{"compound": "AgIn2AsS2", "space_group": "I-4m2", "system": "at 1 GPa", "method": "B1WC", "calculated smallest direct gap [eV]": 0.803}